DFT results

TM gives a C-on-Si substitution in Sc₄Si₃ in I4̄3d (1-in-12 replacement) (remark: doubtful: it includes the strain energy of another functional's geometry) a substitution energy E_sub of 1.69 eV.
optB88-vdW gives a Ga-on-Zn substitution in ZnRb₂Po₂ in Ibam (1-in-6 replacement) (remark: doubtful: it includes the strain energy of another functional's geometry) a substitution energy E_sub of 0.53 eV.
PBEsol gives Se substituting for Te (site 1 of 2) in Y8CuAs3Te4 in R-3m (1 in 8) (remark: doubtful: it includes the strain energy of another functional's geometry) a substitution energy E_sub of -0.70 eV.
MACE-MPA-0 (machine-learned potential) predicts that a Ta-on-Hf substitution (site 2 of 2) in Bi₂Pd₄Hf₃Sb₂ in Fmm2 (1-in-9 replacement) has a substitution energy E_sub of 2.10 eV.
HSE06 predicts that an Au-on-Si substitution in Fe₅Si₃ in P6₃/mcm (1-in-12 replacement) has a substitution energy E_sub of 1.22 eV.
WC predicts that a S-on-O substitution (next to 1 H and 1 P) in ferroelectric rubidium dihydrogen phosphate in Fdd2 (1-in-16 replacement) (remark: doubtful: it includes the strain energy of another functional's geometry) has a substitution energy E_sub of 3.08 eV.
PET-OMat-S (machine-learned potential) gives a Ge-on-In substitution in InAg₃ in C2/m (1-in-8 replacement) a substitution energy E_sub of 0.66 eV.
PBEsol predicts that a Br-on-Te substitution in ordered Mg₀.₇₅Hg₀.₂₅Te in P4̄3m (1-in-16 replacement) has a substitution energy E_sub of -0.09 eV.
r²SCAN+D3(BJ) predicts that a Ge-on-In substitution (site 2 of 3) in ordered In₀.₃₇₅Ga₀.₆₂₅N in Cm (1-in-6 replacement) has a substitution energy E_sub of 0.66 eV.
BLYP predicts that Pb substituting for Au (site 2 of 2) in TlAu3O6 in C2/m (1 in 9) (remark: doubtful: it includes the strain energy of another functional's geometry) has a substitution energy E_sub of -1.01 eV.
PET-MAD-S 1.6 (machine-learned potential) gives Y substituting for Ti in NiAs-type TiSe in P63/mmc (1 in 18) a substitution energy E_sub of -0.98 eV.
PET-OMat-S (machine-learned potential) gives a Br-on-S substitution (site 2 of 2) in Tl₃BS₃ in P2₁/m (1-in-12 replacement) (remark: doubtful: it includes the strain energy of another functional's geometry) a substitution energy E_sub of 0.39 eV.
PET-OMat-S (machine-learned potential) gives a Pb-on-In substitution (site 4 of 4) in InAgAu in P3m1 (1-in-16 replacement) a substitution energy E_sub of 0.39 eV.
r²SCAN+D3(BJ)-ATM predicts that an As-on-S substitution (next to 3 Cu and 1 Ge) in Cu₂GeS₃ (copper germanium sulfide) in Imm2 (1-in-15 replacement) (remark: doubtful: it includes the strain energy of another functional's geometry) has a substitution energy E_sub of 1.48 eV.
LDA gives an In-on-Pb substitution (next to 3 Se) in CdPbSeTe in P1 (1-in-9 replacement) (remark: doubtful: it includes the strain energy of another functional's geometry) a substitution energy E_sub of 0.19 eV.
SevenNet-0 (machine-learned potential) gives a La-on-Y substitution in YBaF₅ in C2/c (1-in-4 replacement) a substitution energy E_sub of -0.01 eV.
PBEsol gives a La-on-Ca substitution (next to 8 Ge and 4 Pt) in PtCa₂Ge₃ in P6/mmm (1-in-8 replacement) a substitution energy E_sub of -0.56 eV.
PET-OMAD-S (machine-learned potential) gives a Bi-on-Cu substitution in CuBa₂O₃ in Immm (1-in-5 replacement) a substitution energy E_sub of 0.14 eV.
MS0 predicts that a Pd-on-Ni substitution (3-fold site) in Ni₃NbTi₄Ge₄ in Pm (1-in-6 replacement) (remark: doubtful: it includes the strain energy of another functional's geometry) has a substitution energy E_sub of -0.45 eV.
PBEsol gives a P-on-O substitution (site 1 of 4) in Fe₄Bi₂O₉ in Pbam (1-in-18 replacement) (remark: not the ground state; doubtful) a substitution energy E_sub of 2.65 eV.
r²SCAN+D3(BJ) predicts that a Ru-on-Ga substitution (site 2 of 3) in ordered In₀.₆₂₅Ga₀.₃₇₅P₀.₆₂₅Sb₀.₃₇₅ in P1 (1-in-6 replacement) has a substitution energy E_sub of 1.81 eV.
SevenNet-l3i5 (machine-learned potential) predicts that Au substituting for Zn (9-fold site) in Y2PtZn5 in P21/m (1 in 20) has a substitution energy E_sub of -0.40 eV.
r²SCAN gives As substituting for Ge in GeBiTe3 in P-1 (1 in 6) a substitution energy E_sub of -0.03 eV.
r²SCAN+rVV10 gives Sn substituting for Al in SrNiAl2 in Cmcm (1 in 16) a substitution energy E_sub of -0.22 eV.